Calculated properties

[AM05] hcp Co in P63/mmc, +1.6% biaxial strain in the (0001) plane: lowest optical phonon frequency at Γ (imaginary shown as negative) = 162.6 cm^-1
[HSE] AlBNP in P3m1, at 5 GPa: calculated smallest direct gap = 2.295 eV
[GW (G₀W₀@PBE)] SrKH3 in Pm-3m: calculated energy band gap = 3.1 eV
[GGA-PBE] HfGe3Si2N8 in Pm: average of the 4 shortest interatomic distances from the Hf site = 1.995 Å
[MS2] tantalum disulfide, 2D slab, +2% biaxial strain in its plane: average DOS within approximately ±0.2 eV of the Fermi level = 0.787 states/eV per atom, energy relative to the unstrained structure = 12.69 meV per atom, average in-plane stress σ_2D (+ tensile, − compressive) = 3.114 N/m
[r²SCAN] mercurous bromide in I4/mmm, +1.6% uniaxial strain along [100], other dimensions held (remark: doubtful): hole conductivity effective mass (directional harmonic mean) = 0.761 m_e
[GGA-PBE] Ti2ZrHfO8 in C222, +1.6% uniaxial strain along [001], other dimensions held: calculated energy band gap = 2.1 eV
[PET-MAD-S 1.6 (machine-learned potential)] Ni2Y2SiTe in R3m, -1% biaxial strain in the (0001) plane: mean atomic volume = 20 Å3/atom